First-principles data

Mg2PbPBr3 (space group P4/mmm)
functional: PBE+D3
remark: doubtful: it includes the strain energy of another functional's geometry
formation energy from the elements: -0.96 eV/atom

RbNaGeAs2 (space group Ima2)
functional: DFT (PBE)
formation energy from the elements: -0.32 eV/atom